BaAs2F8 (space group C2/m)
functional: r2SCAN0
calculated band gap: 7.1 eV

ordered Hg0.25Zn0.75S0.25Te0.75 (space group P3m1), (11-20) facet, 6.4 Å thick film
functional: HSE
calculated band gap: 2.5 eV

Rb2AsOF5 (space group I4mm)
functional: r²SCAN
calculated band gap: 4.1 eV

BaSrNiBiO6 (space group I-4m2)
functional: vdW-DF-C09
calculated band gap: 0.0 eV

MgPb4S5 (space group I4)
functional: HSE
calculated band gap: 1.6 eV

HgTi, film with its surfaces parallel to the (101) planes, thickness ≈ 14 Å, Ag substituted for the outermost Hg
functional: PBEsol+DMFT
calculated band gap: 0.0 eV

AlFe2, film with its surfaces parallel to the (0001) planes, film thickness ~10 Å, {111}-oriented with respect to the parent cubic axes, Co in place of the outermost Fe
functional: HSE
calculated band gap: 0.0 eV

ordered In0.75Ga0.25Se (space group Cm), free-standing 2D crystal, 1 monolayer
functional: HSE06+D3(BJ)
calculated band gap: 2.4 eV